ordered Si0.5Ge0.5 in Cm, neutral Si-on-Ge antisite (site 1 of 6), 36-atom simulation cell, Si-rich chemical potentials by DFT-PBEsol → E_form 0.23 eV
MgCd3HgTe5 in Imm2, neutral Te vacancy (site 3 of 5), 30-atom cell, from the pure elements by PET-OMat-S (machine-learned potential) → E_form 2.79 eV